Within PET-OMat-S (machine-learned potential), ScCrC2 (P4/nmm) is found to have a bulk modulus B0 of 196 GPa.
Within GGA-PBEsol, NiAl₇ (I4/mmm) is found to have a bulk modulus B0 of 100 GPa.
Ga₂AlB₂As₅ (P1) was studied in MACE-MPA-0 (machine-learned potential), where its bulk modulus B0 equals 72 GPa.
Within r²SCAN, ScRhInAl₄ (P4/mmm) is found to have a bulk modulus B0 of 104 GPa.
Within PET-OMat-S (machine-learned potential), HfTiRuNi (P4mm) is found to have a bulk modulus B0 of 169 GPa.
TaMoW₄ (C2/m) was studied in PET-MAD-S 1.6 (machine-learned potential), where its bulk modulus B0 equals 211 GPa.
SrSnTi₂O₆ (R3) was studied in GGA-PBEsol, where its bulk modulus B0 equals 83 GPa.
Within PET-OMat-S (machine-learned potential), ScNiGa (P6̄2m) is found to have a bulk modulus B0 of 108 GPa.
CrCo (Pm3̄m) was studied in r²SCAN (remark: doubtful), where its bulk modulus B0 equals 130 GPa.
Within HSE, Zr3GeAs (Cmcm) is found to have a bulk modulus B0 of 120 GPa.
Hf₂Co₂Ag (P4/mbm) was studied in HSE, where its bulk modulus B0 equals 152 GPa.
Within GGA-PBEsol, MgTl₂CdF₆ (P4/mmm) is found to have a bulk modulus B0 of 71 GPa.